Calculated properties

According to HISS, the O vacancy in IGZO (P2/m) (with an ordered cation distribution, O site with local environment 3 In + 1 Zn, mean neighbour distance 2.12 Å, net spin moment 0 μB when the charge is +2 and 1 μB when it is +1, in a metastable geometry when it is +2) (remark: one charge is never the lowest (negative U); this method missed its lab check) has a charge-state transition level (2+/1+) referenced to the VBM of 3.32 eV and a charge-state transition level (2+/1+) under the CBM of 0.72 eV.
According to PBEsol on r2SCAN geometries, migration of the Mo vacancy in molybdenum phosphide (P-6m2) (diffusion of a constituent element) (remark: not checked against measurements; a structure wasn't relaxed in its final electronic state; a saddle isn't fully relaxed; activation energies built on it missed their lab check) has an activation energy for migration within the (001) plane of 4.15 eV and an upper bound on the 3D migration barrier of 5.75 eV.
At the PBEsol on r2SCAN geometries level, Hf_Cu at the ISF on the (111) plane in copper (Fm-3m) (remark: not checked against measurements) shows a ΔE$_{seg}$ (site adjacent to the fault plane, nearest position, negative = segregation favored) of -0.035 eV.
According to rev-vdW-DF2, substitutional Pt on one Al site 4.7 Å below the Al-terminated θ-CuAl$_{2}$(001) surface (remark: this method missed its lab check on pure metals) has an E$_{f}$(Pt_Al) with respect to solid Pt and Al of -1.01 eV.
According to r2SCAN on r2SCAN+rVV10 geometries, a Mo atom (in F5Mo; bonded to 5 F, and to C of the surface) of reacted MoF6 (split into CH3F5Mo (with CH3 from the slab, with no bond to the surface) and F (on Si)) on amorphous SiO2 with 2.1 OSiMe3 and 2.1 OH per nm² (adsorbed at a surface density of 0.69 × 10¹⁴ per cm²) (remark: one small patch, and a learned potential made the glass; the surface is metastable, as it has a lower form; other products may be lower) has a Bader charge on Mo in the ground state of 2.87 e.
According to ωB97M-V//ωB97X-D3(BJ), dissociative ionization of gaseous ClCN into CN + Cl⁺ + 2 e⁻ by electron impact (parent molecule: cyanogen chloride) (remark: unsure, as CCSD(T) disagrees) has a reaction threshold energy from thermochemistry at 0 K of 17.62 eV.
According to r²SCAN, an O atom (bonded to 1 In, 1 Ga and 2 Zn; 2.85 Å from the defect) at interstitial H (charge +1; as a hydroxyl; nearest metals Zn at 2.4 Å, In at 2.5 Å, Ga at 2.5 Å, Ga at 2.5 Å and Zn at 2.6 Å) in amorphous indium gallium zinc oxide with an atomic ratio of In:Ga:Zn = 2:1:2 (remark: not checked against measurements; a learned potential made the glass; without the cell's charged background, about 0.2 eV higher per unit of positive charge; with the core hole its sign may differ) has an initial-state ΔBE(O 1s) vs. the O mean in the defect-free film of 0.26 eV and a ΔE$_{B}$(O 1s, initial state) with respect to the same site in the defect-free cell of 0.02 eV.
At the HSE06 level, a substitutional Cu impurity at the Zn site in wurtzite zinc oxide (charge 0, spin 1/2, about Cs symmetry, nucleus: O with 3 Zn at 1.96 to 1.98 Å and 1 Cu at 1.99 Å, 1.99 Å from the atom with the most spin, mean of 2 alike) (remark: its structure isn't quite that of the measured centre; the sign means little, as η is near 1) shows a ¹⁷O quadrupole coupling constant of -0.55 MHz and a nuclear quadrupole coupling asymmetry η of 0.93.
According to HSE06, V$_{3}$GeC (Cmcm) (relaxed using the r2SCAN functional, a the shortest axis and b the longest) has a resistivity–mean free path product for transport along a, constant-λ approximation of 23.8 ×10⁻¹⁶ Ω m², a product of bulk resistivity and electron mean free path for current along b, with constant mean free path of 20.1 ×10⁻¹⁶ Ω m², a ρλ along the c axis at constant λ of 10.0 ×10⁻¹⁶ Ω m² and a resistivity times electron mean free path (same λ for all states, from the directional mean of the conductivity) of 15.7 ×10⁻¹⁶ Ω m².
According to RPBE//rev-vdW-DF2, C$_{6}$H$_{6}$(ads) on TiSi$_{2}$(021) (C49 structure, Si termination, a < c < b) (remark: the same calculation in rev-vdW-DF2 missed its lab check) has an E$_{ads}$ (negative if bound) of 0.18 eV and a ΔE$_{form}$ (ref. CH$_{4}$(g) and H$_{2}$(g)) of 7.18 eV.
At the scalar-relativistic CCSD(T) level, the Y–Ag pair (neutral atoms, isolated) (spin treatment: unrestricted, state: lowest found) (remark: unlike r2SCAN's) shows a number of excess majority-spin electrons at a distance of 0.5 Å of 2 and a number of excess majority-spin electrons at a distance of 1.8 Å of 0.00.
At the HSE06 on r2SCAN geometries level, an O atom (bonded to 2 Ga and 1 Zn at 1.86 to 1.96 Å) (the higher in coupling of 2 such) in amorphous Ga-Zn oxide (Ga:Zn = 1:1) (defect-free, quenched sample 1) (remark: such values missed their lab check; a learned potential made the glass) shows a NQCC C_Q for ¹⁷O of 6.65 MHz.